DFT results

NiCoSi₄ (#166), at 1.5 GPa
functional: optB88-vdW
calculated VBM–CBM gap: 0.00 eV

HfZr₂S₆, two-dimensional crystal, +0.75% in-plane uniaxial strain perpendicular to the shortest lattice vector
functional: HSE06@PBE
calculated VBM–CBM gap: 2.11 eV

cubic cesium lead bromide (#221), -1.5% axial strain in the [110] direction
functional: GW (G0W0 from PBE)
calculated VBM–CBM gap: 2.31 eV

Nb₂ReMoS₈, two-dimensional crystal
functional: DFT-PBE
calculated VBM–CBM gap: 0.00 eV